CoSi2 (space group Fm-3m), Re_Co; RPBE on r2SCAN geometries (remark: not checked against measurements); dissolution energy of Re with elemental bulk Re and Co as reference states 2.25 eV
Ga dangling bond with two As and one O back-bond near the Al2O3/cation-terminated In0.5Ga0.5As(001) interface, 0.5 Å into the In0.5Ga0.5As from interface 1, the upper cation-terminated (001) face of In0.5Ga0.5As against Al2O3, total charge 0, reaction: Ga-H + H′2 → Ga-H′ + HH′; RPBE (remark: one path at one site in one model; not checked against measurements); initial state (IS) energy with the noninteracting neutral passivated defect and H2 gas molecule as the reference 0.34 eV; transition-state energy relative to the isolated neutral passivated site and gas-phase H2 1.51 eV; FS energy vs. lone neutral passivated center and H2(g) 0.26 eV
reaction Ir(CH2CHCHCH2)(Cp)* → Ir(CH2CHCCH2)(Cp)* + H* on Ir(211) precovered with 7.7 NH per nm², slab cell with a surface area of 1.82 nm²; r2SCAN+rVV10//rev-vdW-DF2 (remark: the same calculation in rev-vdW-DF2 missed its lab check on clean surfaces' barriers; the barrier may be too high, as the path starts above the reactants' lowest state; the clean surface was searched harder than the layer; it binds differently on the clean surface); ΔE_TS relative to the clean surface (gas-phase reference for both) 3.33 eV
amorphous indium gallium zinc oxide (In:Ga:Zn = 2:3:1 in atomic ratio) with interstitial fluorine, site where it relaxes to a fluoride ion in the -1 charge state, F coordinated to Ga (1.96 Å) and Zn (2.04 Å), Fermi level at the CBM, relative to ½F2; HSE06 (relaxed in HSE06) (remark: a learned potential made the glass; not checked against measurements; one site in one model; includes a lasting rearrangement of the glass); energy required to form the defect in charge state -1 -2.71 eV
GaAs, v_Ga–Te_As, spin state with total moment 2 μB for defect charge 0 and 1 μB for defect charge -1; HISS (remark: from an extrapolated curve; such barriers missed their lab check, and real ones can be far lower); classical electron capture barrier at charge 0 from the configuration coordinate diagram 0.67 eV; classical hole trapping barrier from configuration-coordinate potential energy curves, defect charge -1 before capture 0.14 eV
gaseous Ni(CO)2(thf), name: dicarbonyl(tetrahydrofuran)nickel; binary-encounter-Bethe (BEB) theory on Hartree-Fock orbitals with an ωB97M-V threshold (remark: not checked against measurements; its ionization threshold is unsure); rate coefficient for ionization by electron impact (Maxwell–Boltzmann distribution, k_BT_e = 2 eV) 5.6e-16 m³/s; rate coefficient for ionization by electron impact (Maxwell–Boltzmann distribution, k_BT_e = 3 eV) 3.3e-15 m³/s; rate coefficient for ionization by electron impact (Maxwell–Boltzmann distribution, k_BT_e = 5 eV) 2e-14 m³/s
beta-Ga2O3 (space group C2/m), v_O–Ca_Ga, charge 0, spin 1/2, on the O site with 3 Ga at a mean 1.91 Å and the Ga site with 6 O at a mean 2.00 Å, about C1 symmetry, nucleus: O with 3 Ga at 1.86 to 1.92 Å, 3.5 Å from the atom with the most spin; HSE06 (remark: this charge is never the stable one); p-projected spin magnetization within the atom's PAW sphere 0.009 electrons
RuH(PF3)3(ads) → Ru(PF3)3(ads) + H(ads) on RuAl(110) with mixed Al/Ru termination; harmonic transition-state theory on RPBE//rev-vdW-DF2 (remark: the saddle has no imaginary mode on a rigid slab); 200 °C forward rate constant, log10(k/s⁻¹) 12.5; 300 °C forward rate constant, log10(k/s⁻¹) 12.6; 400 °C forward rate constant, log10(k/s⁻¹) 12.6; log10 of the backward rate constant in site⁻¹ s⁻¹ at 300 °C and unit coverages 11.5
Co substituting for Al at the Σ5 (310)[001] symmetric tilt grain boundary in θ-CuAl2, number of solute atoms per unit GB area = 2.2 nm⁻²; r2SCAN + Landauer transport (remark: this method missed its lab check on pure metals' clean boundaries; may include another fault beside the boundary; may not be converged); impurity-induced excess boundary resistance (resistance × area) 0.223 fΩ m²; resistance-area product 0.725 fΩ m²; average electron reflection coefficient 40.1 %; Landauer conductance divided by cross-sectional area 0.5533 ×10¹⁵ S/m²
B diffusion along the coincidence interface of Mo(001) with TiN(001), periodic interface cell with 8:9 surface cells, 45° between the lattices, TiN strain -0.7% × -0.7%; r²SCAN (remark: this method missed its lab check; an idealized interface); migration activation energy E_m of the B interstitial along [010] 1.55 eV; migration activation energy E_m of the B interstitial along [-100] 1.55 eV
the reaction Ru(acac)2(CO)2* → Ru(CH3C(O)CHC(CH2)O)(acac)(CO)2* + H* on Ru(10-15) precovered with 5.9 Al per nm², 1.69 nm² cell, acac: acetylacetonate; RPBE//rev-vdW-DF2 (remark: the clean surface was searched harder than the layer; the clean surface's value is doubtful; it binds differently on the clean surface); ΔE_TS relative to the clean surface (gas-phase reference for both) -1.52 eV
CuAu-ordered Ga0.5Al0.5As (space group P-4m2), Pd_Al, ordered alloy; r²SCAN (remark: this charge state isn't settled); Pd–As nearest-neighbour bond length for charge +2 2.43 angstrom; palladium displacement from the lattice site in the +2 charge state 0.01 angstrom; Pd–As nearest-neighbour bond length for charge +1 2.41 angstrom; palladium displacement from the lattice site in the +1 charge state 0.19 angstrom; Pd–As nearest-neighbour bond length for charge 0 2.46 angstrom; palladium displacement from the lattice site in the 0 charge state 0.03 angstrom
a-MgSiO3, one H2O molecule; transition-state theory on rev-vdW-DF2 on r2SCAN+rVV10 geometries (remark: not checked against measurements; a learned potential made the glass; may hold only below about 10^-10 Pa; for the intact gas, which may also react with the glass; uncertain by an order of magnitude or more; a real film may be far more permeable; in some cells a lower path may be missing, or one of the path's saddles is unconfirmed, so the barrier may be too low, or the gas reacts beyond the saddle, or the top is approximate, as no saddle converged); 5-cell median of log₁₀ permeability at 25 °C in the dilute limit, with permeability in mol·m/(m²·s·Pa) -41.4
amorphous ternary oxide containing indium and gallium in a mole ratio of 2 to 1, In atom (bonded to 6 O at 2.08 to 2.45 Å), melt-quench model no. 7, without defects; r²SCAN (remark: such values missed their lab check, which had only other elements; a learned potential made the glass); ¹¹⁵In quadrupolar coupling constant C_Q 172 MHz; quadrupole asymmetry parameter η 0.68
amorphous ternary oxide containing gallium and zinc in a mole ratio of 5 to 1, O atom (bonded to 3 Ga; 2.71 Å from the defect) at an O vacancy with one H 2.4 Å away (charge -1; as H on metal; the missing O was bonded to 2 Ga and 1 Zn; the metals nearest to the vacant site are Ga at 1.5 Å, Zn at 1.7 Å, Ga at 2.1 Å, Ga at 2.6 Å and Ga at 2.9 Å); LAK on r2SCAN geometries (remark: such values missed their lab check; a learned potential made the glass; metals trap two of the electrons); oxygen-17 quadrupolar coupling C_Q 5.97 MHz
SiO2(101) (α-cristobalite, 4.9 single silanols/nm²), band of the O-H stretch of hydrogen-bonded OH bonded to Si (one mode per cell) at the reacting site after the step Hf-O-H* + TiCl4 → Hf-O-TiCl3* + HCl (earlier: HfCl4 binds at O-H and loses Cl as HCl, then H2O replaces the grafted group's Cl with OH, releasing HCl (three times)), 1.6 nm² per periodic cell; r2SCAN+rVV10 (remark: such values missed their lab check in r2SCAN+rVV10; the product may have lower forms); band position (harmonic approximation) 3528 cm⁻¹; harmonic wavenumber ν̃ of the deuterated analogue (D instead of H) 2573 cm⁻¹